Simulation summary

Task: estimate the r²SCAN result for layered hexagonal AlN co-doped with 8.33 cat% Ca and 8.33 cat% Zr, held flat (lattice-matched in plane to wurtzite (0001), biaxially strained by -1%, one SQS supercell (Al₄₀Ca₄Zr₄N₄₈)) (remark: not checked against measurements).
Answer: energy relative to the wurtzite film 436.1 meV per formula unit

Task: estimate the HSE result for a near-interface O vacancy in polar-face SiO₂/4H-SiC interface model 3 (0.8 Å into a-SiO₂ from interface 1, SiO₂/4H-SiC(0001) (Si face), 2 Si neighbors) (remark: one site in one model; the carrier is trapped on other atoms nearby; this method missed its lab check).
Answer: isotropic Si-29 hyperfine coupling constant of the atom with the largest spin density, charge state -1 -479.9 MHz

Q: What does HSE give for an Y atom occupying a Zr lattice site in baddeleyite (ZrO₂) (charge +1, spin 1, about C1 symmetry, nucleus: O with 2 Zr at 2.17 to 2.20 Å and 1 Y at 2.37 Å, with the most spin) (remark: a lower, rearranged state exists)?
A: The integrated p spin density inside the atomic PAW sphere is 0.660 electrons.

Task: estimate the PBEsol on r2SCAN+rVV10 geometries result for a shorted capacitor of wurtzite GaN (0001) between IrO2-ended SrIrO3(001) electrodes (8 cation planes thick, cubic perovskite SrIrO3 strained to fit the film, single domain) (remark: the same calculation in r2SCAN+rVV10 missed its lab check; an electrode reconstructed; an interface reacted; sensitive to spin; includes any change in the interface's bonding).
Answer: electron barrier change ΔΦn upon polarization switching (away from the electrode minus toward it) 0.17 eV

Q: What does transition-state theory on PBEsol give for a single Zr adatom at a close-packed step of Rh(100) (remark: the same calculation in r2SCAN+rVV10 missed its lab check on barriers; the prefactor is assumed, and may be tenfold off)?
A: The exchange rate per path for step descent at 25 °C is 9.3e-05 s⁻¹, the exchange rate per path for step descent at 100 °C is 0.18 s⁻¹, the exchange rate per path for step descent at 250 °C is 1000 s⁻¹ and the exchange rate per path for step descent at 400 °C is 120000 s⁻¹.

Q: What does harmonic transition-state theory on RPBE//rev-vdW-DF2 give for H₂O₂(ads) → OOH(ads) + H(ads) on Me-amd-precovered (2.5 nm⁻²) Ir(111) (1.61 nm² cell, Me-amd: N,N'-dimethylacetamidinate)?
A: The log10 of the rate constant of the forward reaction in s⁻¹ at 200 °C is 6.1, the log10 of the rate constant of the forward reaction in s⁻¹ at 300 °C is 7.1 and the log10 of the rate constant of the forward reaction in s⁻¹ at 400 °C is 7.8.

Task: estimate the HSE06 on r2SCAN geometries result for a Ga atom (bonded to 4 O; 3.75 Å from the defect) at an O vacancy holding one H (charge +1; as H on metal; the missing O was bonded to 2 In and 1 Ga; nearest metals In at 2.1 Å, In at 2.3 Å, Ga at 2.7 Å, Zn at 3.0 Å and Ga at 3.2 Å) in amorphous In-Ga-Zn-O (In:Ga:Zn = 2:1:3) (remark: such values missed their lab check; a learned potential made the glass; includes a lasting rearrangement of the glass).
Answer: C_Q (e²qQ/h) of ⁷¹Ga 14.2 MHz

Q: What does r²SCAN give for the C-N pair (interstitial C and interstitial N) in RuAl (Pm3̄m) (CsCl prototype, 108 atoms in the defect-free supercell)?
A: The C–N interatomic distance (most energetically favourable geometry identified) is 4.21 Å.